An In atom (neighbours O at 2.09, 2.10, 2.13, 2.19 and 2.21 Å; H at 2.23 Å; nearest metal Ga at 2.95 Å; 2.23 Å from the defect) at an O vacancy holding two H (charge +1; as two H on metals; the missing O was bonded to 2 In, 1 Ga and 1 Zn; nearest metals Ga at 1.7 Å, Zn at 2.0 Å, In at 2.6 Å, In at 2.9 Å and Ga at 3.1 Å) in low-density amorphous InGaZnO$_{4}$ (5.53 g/cm³) was studied in HSE06 on r2SCAN geometries (remark: a learned potential made the glass; the structure isn't a minimum in HSE06; this method's Ga and In couplings were 30 to 70% too small in two measured radicals; the isotropic part lacks core polarization; this form is never the stable one in HSE06), where its isotropic ¹¹⁵In HFCC equals -43.1 MHz, its ¹¹⁵In hyperfine coupling tensor principal component (smallest in magnitude) equals -30.1 MHz, its A$_{mid}$(¹¹⁵In) (hyperfine principal value of intermediate magnitude) equals -46.2 MHz and its principal value of A(¹¹⁵In) with the largest magnitude equals -53.0 MHz.
An In atom (neighbours O at 2.12, 2.15, 2.21, 2.27, 2.29 and 2.38 Å; nearest metal In at 3.39 Å; 5.1 Å from the defect) at an O vacancy (charge +1; the missing O was bonded to 2 Ga and 1 Zn; nearest metals Ga at 1.8 Å, Ga at 1.9 Å, Zn at 2.1 Å, Ga at 3.2 Å and In at 3.5 Å) in amorphous oxide with a metal composition of In:Ga:Zn = 10:1:1 was studied in LAK on r2SCAN geometries (remark: not checked against measurements; a learned potential made the glass; it may ionize in a larger cell; the isotropic part lacks core polarization; this form is never the stable one in HSE06), where its isotropic ¹¹⁵In HFCC equals 98.0 MHz, its ¹¹⁵In hyperfine coupling tensor principal component (smallest in magnitude) equals 96.0 MHz, its A$_{mid}$(¹¹⁵In) (hyperfine principal value of intermediate magnitude) equals 97.0 MHz and its principal value of A(¹¹⁵In) with the largest magnitude equals 101 MHz.
Within r²SCAN, an In atom (neighbours O at 2.11, 2.13, 2.15, 2.21, 2.22 and 2.37 Å; nearest metal Ga at 3.05 Å; 4.21 Å from the defect) at interstitial H (charge 0; as H on metal; nearest metals Zn at 1.7 Å, Ga at 2.5 Å, In at 2.8 Å, Ga at 2.9 Å and In at 2.9 Å) in amorphous oxide with a metal composition of In:Ga:Zn = 3:2:1 (remark: a learned potential made the glass; this method's Ga and In couplings were 30 to 70% too small in two measured radicals; the isotropic part lacks core polarization; this form is never the stable one in HSE06) is found to have an isotropic ¹¹⁵In HFCC of -56.2 MHz, a ¹¹⁵In hyperfine coupling tensor principal component (smallest in magnitude) of -54.4 MHz, an A$_{mid}$(¹¹⁵In) (hyperfine principal value of intermediate magnitude) of -56.8 MHz and a principal value of A(¹¹⁵In) with the largest magnitude of -57.6 MHz.
Within r²SCAN, an In atom (neighbours O at 2.07, 2.13, 2.14 and 2.26 Å; nearest metal Ga at 2.93 Å; 1.91 Å from the defect) at an O vacancy (charge +1; the missing O was bonded to 2 In and 1 Ga; nearest metals Ga at 1.7 Å, In at 1.9 Å, In at 2.7 Å, Ga at 3.1 Å and Ga at 3.3 Å) in amorphous In-Ga oxide (In:Ga = 1:1) (remark: not checked against measurements; a learned potential made the glass; this method's Ga and In couplings were 30 to 70% too small in two measured radicals; the isotropic part lacks core polarization; this form is never the stable one in HSE06) is found to have an isotropic ¹¹⁵In HFCC of 1575 MHz, a ¹¹⁵In hyperfine coupling tensor principal component (smallest in magnitude) of 1515 MHz, an A$_{mid}$(¹¹⁵In) (hyperfine principal value of intermediate magnitude) of 1515 MHz and a principal value of A(¹¹⁵In) with the largest magnitude of 1696 MHz.
Within r²SCAN, an In atom (neighbours O at 2.14, 2.15, 2.15, 2.15, 2.18 and 2.46 Å; nearest metal In at 3.23 Å; 3.75 Å from the defect) at interstitial H (charge 0; as H on metal; nearest metals Zn at 1.7 Å, In at 2.7 Å, In at 2.9 Å, Zn at 2.9 Å and In at 3.5 Å) in amorphous oxide with a metal composition of In:Ga:Zn = 5:1:3 (remark: a learned potential made the glass; the structure isn't a minimum in HSE06; this method's Ga and In couplings were 30 to 70% too small in two measured radicals; the isotropic part lacks core polarization; this form is never the stable one in HSE06) is found to have an isotropic ¹¹⁵In HFCC of -21.5 MHz, a ¹¹⁵In hyperfine coupling tensor principal component (smallest in magnitude) of -21.1 MHz, an A$_{mid}$(¹¹⁵In) (hyperfine principal value of intermediate magnitude) of -21.2 MHz and a principal value of A(¹¹⁵In) with the largest magnitude of -22.1 MHz.
Within r²SCAN, an In atom (neighbours O at 2.05, 2.09, 2.13, 2.17 and 2.21 Å; nearest metal Zn at 3.03 Å; 4.07 Å from the defect) at an O vacancy (charge +1; the missing O was bonded to 3 In and 1 Zn; nearest metals Zn at 1.9 Å, In at 2.1 Å, In at 2.4 Å, In at 2.7 Å and Zn at 3.6 Å) in amorphous oxide with a metal composition of In:Ga:Zn = 1:1:2 (remark: not checked against measurements; a learned potential made the glass; it may ionize in a larger cell; this method's Ga and In couplings were 30 to 70% too small in two measured radicals; the isotropic part lacks core polarization; this form is never the stable one in HSE06) is found to have an isotropic ¹¹⁵In HFCC of 260 MHz, a ¹¹⁵In hyperfine coupling tensor principal component (smallest in magnitude) of 256 MHz, an A$_{mid}$(¹¹⁵In) (hyperfine principal value of intermediate magnitude) of 257 MHz and a principal value of A(¹¹⁵In) with the largest magnitude of 267 MHz.
An In atom (neighbours O at 2.11, 2.11, 2.13, 2.21 and 2.28 Å; nearest metal Ga at 3.08 Å; 5.36 Å from the defect) at an O vacancy (charge +1; the missing O was bonded to 3 Ga; nearest metals Ga at 1.8 Å, Ga at 2.4 Å, Ga at 2.8 Å, Ga at 2.9 Å and Ga at 3.1 Å) in amorphous oxide with a metal composition of In:Ga:Zn = 1:4:1 was studied in HSE06 on r2SCAN geometries (remark: not checked against measurements; a learned potential made the glass; this method's Ga and In couplings were 30 to 70% too small in two measured radicals; the isotropic part lacks core polarization; this form is never the stable one in HSE06), where its isotropic ¹¹⁵In HFCC equals 33.5 MHz, its ¹¹⁵In hyperfine coupling tensor principal component (smallest in magnitude) equals 31.9 MHz, its A$_{mid}$(¹¹⁵In) (hyperfine principal value of intermediate magnitude) equals 32.0 MHz and its principal value of A(¹¹⁵In) with the largest magnitude equals 36.6 MHz.
Within HSE06 on r2SCAN geometries, an In atom (neighbours O at 2.07, 2.17, 2.18, 2.19 and 2.40 Å; H at 1.91 Å; nearest metal Zn at 3.05 Å; 1.91 Å from the defect) at interstitial H (charge 0; as H on metal; nearest metals In at 1.9 Å, Ga at 2.0 Å, Zn at 2.4 Å, In at 3.5 Å and Zn at 3.6 Å) in amorphous oxide with a metal composition of In:Ga:Zn = 3:1:1 (remark: a learned potential made the glass; the structure isn't a minimum in HSE06; this method's Ga and In couplings were 30 to 70% too small in two measured radicals; the isotropic part lacks core polarization; this form is never the stable one in HSE06) is found to have an isotropic ¹¹⁵In HFCC of -337 MHz, a ¹¹⁵In hyperfine coupling tensor principal component (smallest in magnitude) of -295 MHz, an A$_{mid}$(¹¹⁵In) (hyperfine principal value of intermediate magnitude) of -353 MHz and a principal value of A(¹¹⁵In) with the largest magnitude of -362 MHz.
Within LAK on r2SCAN geometries, an In atom (neighbours O at 2.14, 2.17, 2.17, 2.23, 2.30 and 2.35 Å; nearest metal Zn at 3.06 Å; 4.6 Å from the defect) at an O vacancy (charge +1; the missing O was bonded to 1 In and 3 Zn; nearest metals Zn at 1.9 Å, Zn at 1.9 Å, Zn at 2.5 Å, In at 2.6 Å and In at 3.3 Å) in amorphous InZnO_x (In/Zn = 1/3) (remark: not checked against measurements; a learned potential made the glass; it may ionize in a larger cell; the isotropic part lacks core polarization; this form is never the stable one in HSE06) is found to have an isotropic ¹¹⁵In HFCC of 59.3 MHz, a ¹¹⁵In hyperfine coupling tensor principal component (smallest in magnitude) of 58.5 MHz, an A$_{mid}$(¹¹⁵In) (hyperfine principal value of intermediate magnitude) of 58.8 MHz and a principal value of A(¹¹⁵In) with the largest magnitude of 60.6 MHz.
An In atom (neighbours O at 2.13, 2.16, 2.22, 2.26 and 2.36 Å; nearest metal Zn at 3.09 Å; 2.0 Å from the defect) with the most spin in its sphere at an O vacancy (charge +1; the missing O was bonded to 1 In and 2 Zn; nearest metals In at 2.0 Å, Zn at 2.1 Å, Zn at 2.2 Å, In at 3.3 Å and Ga at 3.5 Å) in amorphous oxide with a metal composition of In:Ga:Zn = 3:1:2 was studied in LAK on r2SCAN geometries (remark: not checked against measurements; a learned potential made the glass; the isotropic part lacks core polarization; this form is never the stable one in HSE06), where its isotropic ¹¹⁵In HFCC equals 2678 MHz, its ¹¹⁵In hyperfine coupling tensor principal component (smallest in magnitude) equals 2602 MHz, its A$_{mid}$(¹¹⁵In) (hyperfine principal value of intermediate magnitude) equals 2605 MHz and its principal value of A(¹¹⁵In) with the largest magnitude equals 2825 MHz.
An In atom (neighbours O at 2.13, 2.14, 2.14, 2.21, 2.21 and 2.51 Å; nearest metal Zn at 3.14 Å; 4.32 Å from the defect) at interstitial H (charge 0; as H on metal; nearest metals Zn at 1.7 Å, Zn at 1.8 Å, Zn at 2.9 Å, In at 3.1 Å and Zn at 3.2 Å) in amorphous InZnO_x (In/Zn = 1/2) was studied in HSE06 on r2SCAN geometries (remark: a learned potential made the glass; this method's Ga and In couplings were 30 to 70% too small in two measured radicals; the isotropic part lacks core polarization; this form is never the stable one in HSE06), where its isotropic ¹¹⁵In HFCC equals -39.9 MHz, its ¹¹⁵In hyperfine coupling tensor principal component (smallest in magnitude) equals -39.3 MHz, its A$_{mid}$(¹¹⁵In) (hyperfine principal value of intermediate magnitude) equals -40.0 MHz and its principal value of A(¹¹⁵In) with the largest magnitude equals -40.4 MHz.
An In atom (neighbours O at 2.08, 2.14, 2.17, 2.17 and 2.23 Å; nearest metal Ga at 3.14 Å; 4.77 Å from the defect) at an O vacancy holding one H (charge 0; as H on metal; the missing O was bonded to 2 Ga; nearest metals Ga at 1.6 Å, Ga at 1.9 Å, Ga at 2.6 Å, In at 3.2 Å and Ga at 3.5 Å) in amorphous InGaO_x (In/Ga = 1/2) was studied in HSE06 on r2SCAN geometries (remark: not checked against measurements; a learned potential made the glass; it may ionize in a larger cell; this method's Ga and In couplings were 30 to 70% too small in two measured radicals; the isotropic part lacks core polarization; this form is never the stable one in HSE06), where its isotropic ¹¹⁵In HFCC equals 83.3 MHz, its ¹¹⁵In hyperfine coupling tensor principal component (smallest in magnitude) equals 81.7 MHz, its A$_{mid}$(¹¹⁵In) (hyperfine principal value of intermediate magnitude) equals 82.0 MHz and its principal value of A(¹¹⁵In) with the largest magnitude equals 86.2 MHz.
An In atom (neighbours O at 2.08, 2.13, 2.18, 2.20 and 2.22 Å; nearest metal Zn at 3.04 Å; 3.1 Å from the defect) at interstitial H (charge 0; as H on metal; nearest metals In at 2.2 Å, Ga at 2.7 Å, Ga at 2.9 Å, Zn at 3.0 Å and Zn at 3.0 Å) in amorphous In-Ga-Zn oxide (In:Ga:Zn = 1:3:2) was studied in LAK on r2SCAN geometries (remark: a learned potential made the glass; the isotropic part lacks core polarization; this form is never the stable one in HSE06), where its isotropic ¹¹⁵In HFCC equals -24.9 MHz, its ¹¹⁵In hyperfine coupling tensor principal component (smallest in magnitude) equals -24.2 MHz, its A$_{mid}$(¹¹⁵In) (hyperfine principal value of intermediate magnitude) equals -24.5 MHz and its principal value of A(¹¹⁵In) with the largest magnitude equals -25.9 MHz.
Within r²SCAN, an In atom (neighbours O at 2.05, 2.13, 2.20 and 2.23 Å; nearest metal Zn at 2.82 Å; 2.13 Å from the defect) with the most spin in its sphere at an O vacancy holding one H (charge 0; as H on metal; the missing O was bonded to 2 In and 1 Zn; nearest metals Zn at 1.8 Å, In at 2.1 Å, In at 2.4 Å, Zn at 2.9 Å and Ga at 3.6 Å) in amorphous oxide with a metal composition of In:Ga:Zn = 2:1:2 (remark: not checked against measurements; a learned potential made the glass; this method's Ga and In couplings were 30 to 70% too small in two measured radicals; the isotropic part lacks core polarization; this form is never the stable one in HSE06) is found to have an isotropic ¹¹⁵In HFCC of 2939 MHz, a ¹¹⁵In hyperfine coupling tensor principal component (smallest in magnitude) of 2848 MHz, an A$_{mid}$(¹¹⁵In) (hyperfine principal value of intermediate magnitude) of 2852 MHz and a principal value of A(¹¹⁵In) with the largest magnitude of 3117 MHz.
Within r²SCAN, an In atom (neighbours O at 2.11, 2.23, 2.23, 2.26, 2.29 and 2.33 Å; nearest metal Zn at 3.18 Å; 4.82 Å from the defect) at an O vacancy (charge +1; the missing O was bonded to 2 In and 2 Ga; nearest metals Ga at 1.9 Å, In at 2.0 Å, In at 2.6 Å, Ga at 2.7 Å and Zn at 3.0 Å) in amorphous In-Ga-Zn oxide (In:Ga:Zn = 2:3:1) (remark: not checked against measurements; a learned potential made the glass; this method's Ga and In couplings were 30 to 70% too small in two measured radicals; the isotropic part lacks core polarization; this form is never the stable one in HSE06) is found to have an isotropic ¹¹⁵In HFCC of 31.1 MHz, a ¹¹⁵In hyperfine coupling tensor principal component (smallest in magnitude) of 29.9 MHz, an A$_{mid}$(¹¹⁵In) (hyperfine principal value of intermediate magnitude) of 30.3 MHz and a principal value of A(¹¹⁵In) with the largest magnitude of 33.0 MHz.
Within HSE06 on r2SCAN geometries, an In atom (neighbours O at 2.06, 2.09, 2.17, 2.17 and 2.46 Å; nearest metal Ga at 3.11 Å; 3.68 Å from the defect) at an O vacancy holding one H (charge 0; as H on metal; the missing O was bonded to 2 In and 1 Ga; nearest metals In at 1.9 Å, In at 2.0 Å, Ga at 2.7 Å, In at 3.4 Å and In at 3.6 Å) in amorphous InGaO_x (In/Ga = 2/1) (remark: not checked against measurements; a learned potential made the glass; it may ionize in a larger cell; this method's Ga and In couplings were 30 to 70% too small in two measured radicals; the isotropic part lacks core polarization; this form is never the stable one in HSE06) is found to have an isotropic ¹¹⁵In HFCC of 257 MHz, a ¹¹⁵In hyperfine coupling tensor principal component (smallest in magnitude) of 230 MHz, an A$_{mid}$(¹¹⁵In) (hyperfine principal value of intermediate magnitude) of 235 MHz and a principal value of A(¹¹⁵In) with the largest magnitude of 306 MHz.